Computed values

* α-cristobalite SiO2(101) surface with 4.9 single silanol groups per nm², band of the O-H stretch of OH bonded to Si (one mode per cell) at the reacting site after the step O-H* + Hf(OiPr)4 → O-Hf(OiPr)3* + iPrOH, cell covering 1.6 square nanometres: GGA-PBEsol (remark: another conformer than in r2SCAN+rVV10; the product may have lower forms) average length of the bonds undergoing the stretching vibration 0.976 Å